Cs₃TaS₄ (I-43m) by r2SCAN+rVV10 -> net magnetic moment 0.00 μB/atom
PdHf₂S₆ (P-3m1) by r2SCAN -> net magnetic moment 0.00 μB/atom
CaSnO3 (R3c) by r2SCAN+rVV10 -> net magnetic moment 0.00 μB/atom
HfRuP (P-62m) by r2SCAN -> net magnetic moment 0.00 μB/atom
ordered Sr₀.₅Ca₀.₅Be₂As₂ (P4/mmm) by r2SCAN+rVV10 -> net magnetic moment 0.00 μB/atom
HfBH (Cmcm) by r2SCAN -> net magnetic moment 0.00 μB/atom
CaCdClF₃ (P4/nmm) by r2SCAN+rVV10 -> net magnetic moment 0.00 μB/atom
Ba2PdTl (Fm-3m) by r2SCAN -> net magnetic moment 0.00 μB/atom
Zr3Ga9H (Cm) by r2SCAN -> net magnetic moment 0.00 μB/atom
Ir₂TlP₂ (I4/mmm) by r2SCAN+rVV10 -> net magnetic moment 0.00 μB/atom
ordered K₀.₂Na₀.₈Cl (R-3m) by r2SCAN -> net magnetic moment 0.00 μB/atom
PaCu₄Al₈ (I4/mmm) by r2SCAN -> net magnetic moment 0.00 μB/atom
DyNi₂B₂ (C2/c) by r2SCAN (remark: 4f moments left out) -> net magnetic moment 0.00 μB/atom
rhombohedral YOF by r2SCAN+D4 -> net magnetic moment 0.00 μB/atom
NaLaVO₄ (P4/nmm) by r2SCAN -> net magnetic moment 0.00 μB/atom
Tl₃AsO₄ (P6₃) by r2SCAN -> net magnetic moment 0.00 μB/atom
RbCeO₂F (P4/mmm) by r2SCAN+rVV10 -> net magnetic moment 0.00 μB/atom
KAuH₂ (R-3m) by r2SCAN -> net magnetic moment 0.00 μB/atom
La₃ThPO₅ (P3m1) by PBE -> net magnetic moment 0.00 μB/atom
CaLa₃AlSi₅ (Amm2) by r2SCAN -> net magnetic moment 0.00 μB/atom
GaS (R3m) by HSE06+D3 -> net magnetic moment 0.00 μB/atom
MgPoO₃ (Pnma) by r2SCAN -> net magnetic moment 0.00 μB/atom
ordered K₀.₅Na₀.₅O (P6₃/mmc) by r2SCAN -> net magnetic moment 0.00 μB/atom
FeBrCl (P222₁) by r2SCAN+rVV10 -> net magnetic moment 0.00 μB/atom